Compound & Symmetry & System & Functional & Remark & Electron effective mass [m_e] \\
\hline
Sn2S3Se & Cm, monoclinic & -1.2% (100) biaxial strain & PBE+D3(BJ) & doubtful & 0.32 \\